Calculated properties

With r2SCAN, we obtain for triclinic Sr₂B₅O₉(OH)·H₂O (P1, No. 1) a shear modulus of elasticity of 44.8 GPa, an E of 112 GPa, a Poisson coefficient of 0.25, a volumetric mass density of 3.23 g cm⁻³, a K of 70.3 GPa and a universal elastic anisotropy index of 1.4.